First-principles data

Crystal  Space group  Functional  Result
Y3Cu2Pd2Ga4 intermetallic  No. 8  DFT (r2SCAN)  Pd–neighbour distance averaged over the 6 closest atoms 2.699 angstrom; Cu–neighbour distance averaged over the 6 closest atoms 2.670 angstrom
PdPtPTe3  No. 12  DFT (r2SCAN)  Pd–neighbour distance averaged over the 6 closest atoms 2.612 angstrom; Pt–neighbour distance averaged over the 6 closest atoms 2.650 angstrom
barium palladium oxide BaPdO3  No. 12  DFT (r2SCAN)  Pd–neighbour distance averaged over the 6 closest atoms 2.019 angstrom